First-principles data

r2SCAN + Boltzmann transport predicts that Si-terminated fluorite NiSi2(111) under a thin melt-quenched SiO2 layer (overlayer: 40 atoms/nm², samples averaged: 2, as-cut height of top layer over next (Ni) layer: 0.78 Å, surface cell: 151 Å²) (remark: this method missed its lab check on pure metals; a learned potential made the layer) has a 1 − p, with p the Fuchs specularity parameter (0 for specular reflection) of 0.707 and a surface-scattering contribution to the resistivity–thickness product per surface, thick-film limit of 21.44 μΩ cm nm.